r2SCAN+D3(BJ) run on Ga6Te2Se3S (space group P3m1) finished: conduction-band effective mass = 0.17 m_e